Computed values

At the r²SCAN on r²SCAN+rVV10 geometries level, Y_Hf at the 180° domain wall on (100) in polar orthorhombic Hf₀.₅Zr₀.₅O₂ (space group Pca2_1) (with the tetragonal pattern kept and the polar layers in register, cations ordered in planes that alternate along c, charge -1, defect at (0, 0, 0) of the non-polar parent's cell, one defect per 51 Å² of wall, wall moving with oxygen staying in its cation tetrahedron) (remark: not checked against measurements; depends on the cell's width) shows a pristine-wall migration barrier for the same area of wall of 0.292 eV.

At the HSE06 on r²SCAN+rVV10 geometries level, La_Hf–V_O pair at the 180° (010) DW in polar o-phase HfO₂ (Pca2_1) (with the tetragonal pattern kept and the polar layers in register, charge +1, defect at (0, 0, 0) and (-0.25, -0.25, -0.25) of the non-polar parent's cell, 3-fold O site, one defect per 53 Å² of wall, wall moving with oxygen staying in its cation tetrahedron) (remark: not checked against measurements) shows a pristine-wall migration barrier for the same area of wall of 0.254 eV.

At the LDA on r²SCAN+rVV10 geometries level, a vacant O site at the 180° domain wall lying in the (100) plane of the polar o-phase (Pca2₁) of HfO₂ (with the tetragonal pattern kept and the polar layers in register, charge +2, defect at (0.25, 0.75, 0.25) of the non-polar parent's cell, 3-fold O site, one defect per 51 Å² of wall, wall moving with oxygen staying in its cation tetrahedron) (remark: not checked against measurements; depends on the cell's width) shows a pristine-wall migration barrier for the same area of wall of 0.316 eV.

At the r²SCAN on r²SCAN+rVV10 geometries level, Y_Hf at the 180° domain wall on (010) in polar orthorhombic HfO₂ (space group Pca2_1) (with the tetragonal pattern reversed and the polar layers in register, which is locally Pbca, at +1% biaxial strain across the polar axis, charge -1, defect at (0, 0, 0) of the non-polar parent's cell, one defect per 53 Å² of wall, wall moving with oxygen crossing the cation plane) (remark: not checked against measurements) shows a pristine-wall migration barrier for the same area of wall of 0.898 eV.